Calculated properties

L12 TiIr3 (space group Pm-3m), at 300 K by r2SCAN (remark: metallic, and in good metals electrons carry most of the heat; the lattice part leaves out scattering by electrons, so may be too high) -> κel at 300 K from the Wiedemann–Franz relation 55 W/(m·K), lattice component of thermal conductivity (κl) 16 W/(m·K), monoisotopic lattice thermal conductivity 16 W/(m·K), lattice thermal conductivity at a grain size of 100 nm 9.8 W/(m·K), lattice contribution to the thermal diffusivity 5.8 mm²/s, constant-volume volumetric heat capacity ρc_v 2.75 MJ/(m³ K), anharmonic linewidth/frequency (heat-capacity-weighted, %) 0.75
AlB2-type MnB2 (space group P6/mmm), at 300 K by r2SCAN (remark: metallic, and in good metals electrons carry most of the heat; the lattice part leaves out scattering by electrons, so may be too high) -> electronic thermal conductivity at 300 K from the Wiedemann–Franz law (PBEsol) 27 W/(m·K), lattice thermal conductivity (κl) along [100] 90 W/(m·K), lattice thermal conductivity along the b axis 90 W/(m·K), lattice thermal conductivity along the c axis 61 W/(m·K) [expt.: thermal conductivity = 10.2 W/(m K)]
MoIr3 (space group No. 194), 300 K by r2SCAN (remark: metallic, and in good metals electrons carry most of the heat; the lattice part leaves out scattering by electrons, so may be too high) -> κel at 300 K from the Wiedemann–Franz relation 50 W/(m·K), lattice component of thermal conductivity (κl) 16 W/(m·K), monoisotopic lattice thermal conductivity 16 W/(m·K), lattice thermal conductivity at a grain size of 100 nm 11 W/(m·K), lattice contribution to the thermal diffusivity 5.8 mm²/s, constant-volume volumetric heat capacity ρc_v 2.73 MJ/(m³ K), anharmonic linewidth/frequency (heat-capacity-weighted, %) 0.32
delafossite palladium cobalt oxide, 300 K by r²SCAN+U (remark: metallic, and in good metals electrons carry most of the heat; the lattice part leaves out scattering by electrons, so may be too high) -> r²SCAN Wiedemann-Franz electronic thermal conductivity κel at 300 K 140 W/(m·K), lattice component of thermal conductivity (κl) 120 W/(m·K), monoisotopic lattice thermal conductivity 130 W/(m·K), lattice thermal conductivity at a grain size of 100 nm 46 W/(m·K), lattice contribution to the thermal diffusivity 42 mm²/s, constant-volume volumetric heat capacity ρc_v 2.82 MJ/(m³ K), anharmonic linewidth/frequency (heat-capacity-weighted, %) 0.22